First-principles data

| Formula | Symmetry | System | Theory | Result |
|---|---|---|---|---|
| HfFe4Al | F-43m | neutral Hf-on-Al antisite, 24-atom cell | DFT-HSE06 | density of electronic states g(E) within roughly 0.4 eV on either side of the Fermi level 0.472 states/eV per atom; spin polarisation near the Fermi level -36.11 %; cell spin magnetic moment 33.57 μB; largest on-site spin moment 2.658 μB |
| NiIr$_{3}$ | P4/mmm, tetragonal | neutral Ni-on-Ir antisite defect (Ni$_\text{Ir}$) (next to 12 Ir), 32-atom host supercell, Ir-rich regime | DFT-r2SCAN | defect formation enthalpy ΔH$_{f}$ 0.10 eV |